Ba₃Hf₃Al₂ (space group P4̄m2, tetragonal), under an applied pressure of 1.5 GPa | PET-MAD-S 1.6 (machine-learned potential) | atomic volume: 28 Å³ per atom
MgCd2HgS4 (space group P3m1) | PBE | electron band mass: 0.11 m0
SrAlSnH (space group P3m1, trigonal) | PBEsol | electron band mass: 0.21 m0
LiBiS₂ (space group R3̄m, rhombohedral) | PET-OMat-S (machine-learned potential) | atomic volume: 22 Å³ per atom
Fe₂PdCo (space group P3m1, trigonal) | PBEsol | atomic volume: 12 Å³ per atom
AlRu (space group Pm3̄m, cubic), with the lattice vectors of HfRu | revPBE | bulk elastic modulus: 57 GPa
InGa₂AsBi₂ (space group Cm, monoclinic) | PBEsol | DOS near EF (about ±0.2 eV): 0.098 states/eV per atom
AuCuSn₂ (space group P3̄m1, trigonal), -3.6% strain along the [0001] axis, no transverse cell relaxation | PET-OMAD-S (machine-learned potential) (remark: without LO-TO splitting) | ω_max(Γ): 259 cm^-1
chalcopyrite MgSiN₂, under an applied pressure of 2.5 GPa | LDA | atomic volume: 10 Å³ per atom
Na3SbAs2Cl2 (space group Fmm2), at 6 GPa | LDA | atomic volume: 20 Å³ per atom
SbVTe₄ (space group P6̄m2, hexagonal) | SCAN | net magnetization: 0.2 Bohr magnetons per atom
AlInGa₂O₆ (space group R3, rhombohedral), with the lattice vectors of ScInGa₂O₆ | PBEsol | electron band mass: 0.21 m0